DFT results

Compound; Space group; Method; Magnetic moment [μB/atom]
cubic TiTc3; Fm-3m; r2SCAN meta-GGA; 0.00